Computed values

In3Ga3P2Sb4 [Cm], Cd substituting for In (site 1 of 3), 1 in 9; DFT-PBEsol; substitutional energy 0.31 eV
ZrPd6In [P4/mmm], Hf dopant on a Zr site, 1 in 4; r²SCAN-L (remark: doubtful: it includes the strain energy of another functional's geometry); substitutional energy -0.17 eV